First-principles data

Crystal; System; Theory; Remark; Smallest distance between an fluorine atom and any ruthenium atom [angstrom]; Bader charge qB of the F impurity [e]; Change in grain boundary normal expansion with respect to the clean boundary [angstrom]
F-decorated (11-21)[1-100] symmetric tilt grain boundary in hcp Ru; substituting for Ru, 2.39 solute atoms per nm²; r2SCAN; the solute changed the boundary's structure; 2.23; -0.71; -0.05